Calculated properties

formula; space group; system; functional; remark; result
Sc/Mo co-doped tetragonal ZrO₂ (P42/nmc) with 6.25% Sc and 3.12% Mo on the cation sites; -; unstressed, disorder represented by a single Zr₂₉Sc₂MoO₆₄ quasirandom cell; LDA; the same calculation in r2SCAN+rVV10 missed its lab check; ΔE vs. Pca2_1 2.8 meV per formula unit
amorphous In-Ga-Zn oxide (In:Ga:Zn = 1:1:4); -; "O atom (bonded to 1 Ga and 2 Zn; 2.70 Å from the defect) at interstitial H (charge -1; as H on metal; nearest metals Zn at 1.6 Å, Zn at 1.7 Å, In at 2.9 Å, In at 2.9 Å and Zn at 3.0 Å)"; HSE06 on r2SCAN geometries; "such values missed their lab check; a learned potential made the glass; usually not the lowest form at this charge"; ¹⁷O quadrupole coupling constant (C_Q) 4.45 MHz
protonolysis channel of the gas-phase HfI₄ + HN(CH₃)₂ reaction leading to Hf(N(CH₃)₂)I3 + HI; -; -; PBE0-D3(BJ)//ωB97X-D3(BJ); the same calculation in ωB97M-V missed its lab check on transition metals' reaction enthalpies; reaction enthalpy ΔHr (298 K) 45.5 kJ/mol
the reaction ZrI* → Zr* + I* on Si-terminated ZrSi2(021) (axes c < a < b); -; -; r2SCAN+rVV10//rev-vdW-DF2; the same calculation in rev-vdW-DF2 missed its lab check; barrier height from the adsorbed reactant to the transition state 1.22 eV
amorphous SiO₂ with a surface F coverage of 4.1 nm⁻²; -; "etch step (*O)SiF3 + NF3(g) → *ONF2 + SiF4(g) (NF3 breaking the last Si-O back bond; once the site has reacted with 1 HF), Si center with bond distances of 1.56, 1.57 and 1.57 Å to F and 1.61 Å to O before reaction, 1.61 Å bond cleaved, 1.45 nm² simulation cell"; r2SCAN+rVV10; "not checked against measurements; one patch of a glass that a learned potential made; one site of one small amorphous model; the surface is metastable, as it has a lower form"; "reactant adsorption energy (negative if bound) -0.21 eV; E_rxn (non-interacting products minus non-interacting reactants) -0.16 eV; reaction energy E_rxn (separated reactants to separated products, best of the sites sampled) -0.34 eV; ΔE_rxn from isolated reactants to adsorbed products (before desorption) -0.53 eV"
germanium (Ge); -; Fᵢ–Oᵢ pair, Cs-symmetric defect with net charge +1, using measured cell parameters; r2SCAN; -; "⟨d(O–Ge)⟩ (defect O, 2 neighbors, 64-site cell, 1 k-point) 1.795 Å; d_min(F–Ge) at the defect (64-atom host supercell, 1 k-point) 1.883 Å; net spin magnetic moment 0 μ_B"
gaseous SiF2(NEt2); -; name: (diethylamido)difluorosilicon; G0W0@ωB97X-D3(BJ)//ωB97X-D3(BJ); not checked against measurements; "binding energy of occupied level 19 counted down from the HOMO, degenerate levels counted once 17.4 eV; binding energy of occupied level 20 counted down from the HOMO, degenerate levels counted once 17.5 eV; binding energy of occupied level 21 counted down from the HOMO, degenerate levels counted once 18.6 eV; binding energy of occupied level 22 counted down from the HOMO, degenerate levels counted once 20.1 eV; binding energy of occupied level 23 counted down from the HOMO, degenerate levels counted once 21.3 eV; binding energy of occupied level 24 counted down from the HOMO, degenerate levels counted once 23.5 eV"
CuAu-I ordered In₀.₅Ga₀.₅As; -; Te_As–V_Ga pair, In and Ga in alternate (001) planes (the real alloy is mostly random), charge -2, atom: In with 3 As at 2.62 to 2.63 Å and 1 Te at 2.80 Å, 2.8 Å from the defect; PBEsol ΔSCF on r2SCAN geometries; "such values missed their lab check, which had only other elements; one k-point can split like atoms by about 0.3 eV"; binding-energy shift of the In 3d photoemission peak from its position in the defect-free material -0.24 eV
ordered Hf₀.₅Zr₀.₅O₂; Pc; Fe_Hf defect, total spin moment of 4 μB in the +2 charge state and 5 μB in the +1 charge state, with a metastable structure in the +2 charge state; DD-r2SCAN; "the same atoms are lower as another defect; may be a broken-symmetry spin state; the spin is unsure; such values missed their lab check"; photon energy of vertical emission on electron capture at charge +2, if radiative 4.25 eV
clean rutile SnO₂ (110) surface; -; ordered monolayer of the thiol C11H22S (R-SH → RS* + H*, R = undec-10-enyl, H* on a surface anion); BEEF-vdW on rev-vdW-DF2 geometries; "not checked against measurements; sensitive to the slab's thickness; a small difference, which magnifies errors"; "differential reaction energy per molecule from 2.33 to 3.11 molecules/nm² (negative = favorable) -1.9 eV; differential reaction energy per molecule from 3.11 to 4.66 molecules/nm² (negative = favorable) -0.3 eV"
diffusion of the interstitial O along the coincidence interface of NiAl(110) with N-terminated wurtzite AlN(000-1); -; matched at 8:11 surface cells, rotated by 12.4°, AlN strained by 3.7% and -2.7%; r2SCAN; "this method missed its lab check; an idealized interface; some host atoms leave their sites in the lowest form"; segregation energy relative to the same defect in bulk NiAl (negative = favourable) -3.01 eV
rutile TiO2; P42/mnm; Pt on Ti's site, charge -1, spin 1/2, about D2h symmetry, nucleus: Pt with 6 O at 2.02 to 2.08 Å, part of the defect and with the most spin; r2SCAN on HSE06 geometries; -; spin density integrated over the atom's Voronoi cell 0.375 electrons
wurtzite GaN; P63mc; Zn on Ga's site next to Zn on Ga's site, in its lowest form at each charge; DD-r2SCAN; not checked against measurements; "relaxation volume in charge state 0 3.2 Å³; rate of change of formation energy with (001) in-plane biaxial tensile strain at charge 0 6 meV/%; strain sensitivity of the defect formation energy under [100] uniaxial tensile stress, signed minimum over orientations (q = 0) 0 meV/%; strain derivative of the defect formation energy for uniaxial stress along [100] (tensile strain positive), charge state 0, maximum over defect orientations 6 meV/%"
amorphous In-Ga oxide (In:Ga = 1:5); -; "O atom (of a hydroxyl; neighbours Ga at 1.86 Å (which has 4 O), In at 2.11 Å (6 O); H at 0.986 Å; 0.99 Å from the defect) at interstitial H (charge -1; as a hydroxyl; nearest metals Ga at 2.2 Å, Ga at 2.4 Å, In at 2.7 Å, In at 3.0 Å and Ga at 3.2 Å)"; r2SCAN ΔSCF; "a learned potential made the glass; metals trap two of the electrons, and in HSE06 such forms are almost never as stable as charge +1; includes a lasting rearrangement of the glass; without the cell's charged background, about 0.2 eV higher per unit of positive charge"; O 1s core-level shift (CLS) from the mean O binding energy in the pristine film 0.66 eV
hydroxylated α-Al2O3(1-102), with 4.1 terminal OH and 4.1 bridging OH per nm²; -; "band of the bend of OH bonded to three Al (the lower in wavenumber of 2 such; 4 modes per cell) at the reacting site before the step O-H* + HfCl4 → O-HfCl3* + HCl, 1.2 nm² cell"; PBEsol; such values missed their lab check in r2SCAN+rVV10; intensity-weighted band center in the harmonic approximation 1148 cm^-1
amorphous indium gallium zinc oxide with an atomic ratio of In:Ga:Zn = 3:1:1; -; "O atom (bonded to 1 In and 2 Zn; 2.91 Å from the defect) at an O vacancy (charge +2; the missing O was bonded to 3 In and 1 Zn; nearest metals Zn at 2.1 Å, In at 2.3 Å, In at 2.4 Å, In at 2.6 Å and Ga at 3.8 Å)"; r2SCAN; "such values missed their lab check; a learned potential made the glass"; "¹⁷O quadrupole coupling constant (C_Q) 4.43 MHz; electric field gradient asymmetry parameter 0.65"
regular As-As bond with added 2 F near the interface of Al₂O₃ on As-terminated GaAs(001); -; 1.0 Å into the GaAs from its upper (001) interface with Al₂O₃, arsenic-terminated (interface 1); HISS; "one site in one model; a metastable level in HSE06; the passivant doesn't stay bonded at the defect; the defect moves or rebonds away from this site; the same calculation in HSE06 missed its lab check"; (0/-1) charge transition level above the VBM of GaAs 0.60 eV
reaction Rh(C2H4)2(acac)* + H* → Rh(C2H4)2* + Hacac* on Rh(111) precovered with 10.2 H per nm²; -; 1.57 nm² cell, Hacac: acetylacetone (enol), acac: acetylacetonate; optB88-vdW//rev-vdW-DF2; "the same calculation in rev-vdW-DF2 missed its lab check on clean surfaces' barriers; only an estimate, as no saddle converged; the clean surface's cell may differ in width; the clean surface's value is doubtful"; ΔEa,app (covered − clean), with gas-phase reference states 0.49 eV
the reaction 2/3 Al(CH3)3(g) + MoO2I2(g) → Mo(s) + 2/3 AlI3(g) + 2 CO(g) + 3 H2(g); -; -; CCSD(T) with measured sublimation enthalpies; -; ΔH_298K for the reaction 0.70 eV
SiHI* → SiI* + H* on the Si/Ti-terminated C54-TiSi₂(131) surface (lattice parameters a < b < c); -; -; harmonic transition-state theory on RPBE//rev-vdW-DF2; -; "log₁₀ of the forward rate constant kf (s⁻¹) at 200 °C 9.8; log₁₀ of the forward rate constant kf (s⁻¹) at 300 °C 10.4; log₁₀ of the forward rate constant kf (s⁻¹) at 400 °C 10.8; log10 of the reverse rate constant in s⁻¹ at 300 °C, per site at unit coverages 9.9"
cristobalite-like germanium diselenide; I4̄2d; Ru_Ge defect; HSE06; a lower state may be missing; free-to-bound emission linewidth at room temperature (hole capture in charge state -1) 0.34 eV
the reaction Ir(acac)3* → Ir(acac)2* + acac* on Ir(211) precovered with 5.5 H per nm²; -; 1.82 nm² cell, acac: acetylacetonate; optB88-vdW//rev-vdW-DF2; "the same calculation in rev-vdW-DF2 missed its lab check on clean surfaces' barriers; any barrier to entering the layer is left out; DFT didn't follow the whole path"; Ea,app (from the gas-phase reactant) -0.80 eV
amorphous InGaZnO₄ with a low mass density of 5.24 g cm⁻³; -; "Ga atom (neighbours O at 1.80, 1.84, 1.85 and 1.86 Å; nearest metal In at 2.97 Å; 4.5 Å from the defect) at an O vacancy holding one H (charge 0; as H on metal; the missing O was bonded to 2 Ga and 1 Zn; nearest metals Zn at 1.6 Å, Ga at 1.9 Å, Ga at 2.7 Å, Zn at 2.8 Å and Zn at 3.6 Å)"; r2SCAN; "a learned potential made the glass; this form is never the stable one in HSE06"; "s contribution to the local spin moment in the PAW sphere 0.003 electrons; p-orbital spin population in the atom's PAW sphere 0.003 electrons; spin-up minus spin-down d occupation in the atom's PAW sphere 0.001 electrons"
AlN(10-10), with one NH2 on each top Al and one H on each top N, after replacing 2.2 NH2 per nm² by Br; -; 0.93 nm² cell; RPBE//r2SCAN+rVV10; -; vacuum potential energy step change from the unmodified surface, relative to the deep-slab potential 0.92 eV
4H-SiC; P63mc; Be on Si's site next to Mg on Si's site, on the quasi-cubic site of Si and the quasi-cubic site of Si, net spin 0 μB at charge -2 and 1 μB at charge -3, in a metastable form at charge -3; HSE06; "the spin is unsure; the pair isn't bound at some charges; such values missed their lab check"; "emission FWHM at 0 K for electron capture in charge state -2 0.50 eV; free-to-bound emission linewidth at 0 K (hole capture in charge state -3) 0.33 eV"
HI adsorbed on the Cl-precovered (4.8 nm⁻²), Si-terminated (112) surface of tetragonal WSi₂; -; slab area 1.24 × 10⁻¹⁴ cm² per cell; RPBE//rev-vdW-DF2; "the same calculation in rev-vdW-DF2 missed its lab check on clean surfaces; an adsorbed state may be short-lived"; E_ads − E_ads(clean surface), positive if weaker 0.45 eV
clean Si₀.₅Ge₀.₅(100)-p(2×2) with asymmetric dimers after uptake of 4.9 Cl/nm²; -; reaction HCl(g) → Cl(surface) + 1/2 H2(g), periodic surface cell, 1.23 nm² in area; RPBE//r2SCAN+rVV10; "r2SCAN+rVV10 missed its lab check on metals; one random arrangement of the alloy"; mean ΔE_rxn from zero up to this coverage -1.15 eV
N/CoSi₂(111) (Si-Co-Si trilayer termination) at 16.4 N nm⁻², from the clean surface; -; periodic surface cell, 1.10 nm² in area; r2SCAN+rVV10; "a rebuilt layer, which a real surface needn't reach; r2SCAN+rVV10's magnetism here may be an artefact"; "mean atoms-in-molecules (AIM) charge by Bader partitioning for added N with Si coordination number 3 -2.37 e; mean N-Si bond length for added nitrogen bonded to 3 Si 1.747 Å"
PtAl2; Fm-3m; O trapped at a vacancy of Al; PBEsol on rescaled r2SCAN geometries; "not checked against measurements; the lowest interstitial has a host atom off its site, which may take a high barrier to reach; in the undisturbed crystal it would dissolve less, bind to vacancies more strongly and perhaps move faster"; "log10 of the vacancy concentration per host atom required to trap 50% of the O at 100 °C -4.9; log10 of the vacancy concentration per host atom required to trap 50% of the O at 400 °C -2.6; log10 of the vacancy concentration per host atom required to trap 50% of the O at 800 °C -1.5"
Al3 Ni2; P3̄m1; freestanding (101̄0) thin film (t = 1.8 nm), 16 atomic layers thick, Al-terminated top and bottom, current in the [12̄10] direction at 300 K; RPBE on rescaled r2SCAN geometries; not checked against measurements; "G_ball/W (ΔEF = -0.2 eV) 12.1 G₀/nm; G_ball/W (ΔEF = -0.1 eV) 11.2 G₀/nm; G_ball/W (ΔEF = +0.1 eV) 12.3 G₀/nm; G_ball/W (ΔEF = +0.2 eV) 12.6 G₀/nm"
am-Ta₂O₅ with a surface OH concentration of 4.7 per nm²; -; reacted HBr (split into Br (on Ta) and H (on O)), at a coverage of 0.79/nm²; r2SCAN on r2SCAN+rVV10 geometries; "one small patch, and a learned potential made the glass; the surface is metastable, as it has a lower form; other products may be lower"; adsorbate-induced VL shift vs. the surface before adsorption 0.51 eV
unsupported (0001) nanosheet of 7 cation layers taken from the wurtzite polymorph of ZnO (P6_3mc); -; 2×2 cell, with 2 × (OH⁻ added on the positive face and H⁺ added on the negative face), doped with 1 Ga for Zn and 1 N for O per 36 Å² cell, dopants in the middle layers; PBEsol on r2SCAN+rVV10 geometries; "not checked against measurements; sensitive to the arrangement of H; its sign can depend on which middle layer the dopants took"; E_vac offset change vs. undoped film (P+ face minus P− face) -0.19 eV